Crystal	Symmetry	Case	Functional	Result
Li4Zn2GeSi	P-6m2	-	r2SCAN	volume 15.9 Å³/atom
Co2Mn2W3O13	Cmm2	-	PBE	density 2.69 g/cm³; energy above competing phases 144 meV/atom; cohesive energy 5.84 eV/atom
PbBiO2F	Cm	-	r2SCAN	volume 17.6 Å³/atom
Ba2Ni3Sb4	C2/c	-	PBE	volume 25.4 Å³/atom
Ca3Fe5O11	Pm	-	r²SCAN+U	volume 10.7 Å³/atom
BaMnFeOSe2	P21/m	transition: Néel	PBE+U linear response	Curie-Weiss temperature by linear response -653 K; magnon bandwidth by linear response 68 meV; magnon speed by linear response 25.7 km/s
SiB2O5	C2	-	r²SCAN0	theoretical least direct gap 8.94 eV; density 1.92 g/cm³; energy above competing phases 35 meV/atom
ordered RbAlSe1.5S0.5	Cm	-	r²SCAN+rVV10	formation energy -1.37 eV/atom